Q: What does GGA-PBEsol give for the neutral Sc vacancy (site 1 of 2) in Sc2S (scandium sulfide) [P6_3mc] (24-atom cell)?
A: The electronic DOS in a window of about ±0.4 eV centered on the Fermi energy is 0.888 states/eV per atom.

Q: What does GGA-PBEsol give for the Ni-Co-Pt compound Ni3CoPt2 [Pm]?
A: The V/N is 12.1 Å³ per atom.

Task: estimate the PET-OMAD-S (machine-learned potential) result for Sc3SeS2 [C2/m].
Answer: V/N 17.9 Å³ per atom

Task: estimate the r²SCAN result for SrReSi (strontium rhenium silicide) [P4/nmm].
Answer: V/N 24.4 Å³ per atom

Task: estimate the BEEF-vdW result for a (010) slab of PbSn5Se6 (lead tin selenide) [C2/m] (6.3 Å film).
Answer: workfunction 4.48 eV

Q: What does PET-MAD-S 1.6 (machine-learned potential) give for Bi4AuAgK4Cs6 [C2/m]?
A: The ΔEf is -0.54 eV/atom.

Q: What does HSE give for Se substituting for Te in Ag2SnSTe2 [Cm] (1 in 12)?
A: The calculated width of the largest electronic gap close to EF is 0.524 eV and the calculated E_LUMO − E_HOMO is 0.524 eV.

Task: estimate the GGA-PBEsol result for the (110) surface of LiVSi2O6 [C2/c] (12.5 Å film).
Answer: magnetization M 0.20 μB/atom